First-principles data

Formula  Symmetry  Theory  Interband ε2 (0.5 eV)  Interband ε2 (0.75 eV)  Interband ε2 (1 eV)  Interband ε2 (1.25 eV)  Interband ε2 (1.5 eV)  Interband ε2 (2 eV)
ZnAu₂AgCa₂  Ibam, orthorhombic  r²SCAN  56  31  19  23  26  16